Computed values

## In₄N₃BrCl₂ [Cm]
SCAN results
remark: doubtful: it includes the strain energy of another functional's geometry
excess enthalpy over a mechanical mixture of Cm In₄N₃Cl₃ and Cm In₄N₃Br₃: -1.477 meV atom⁻¹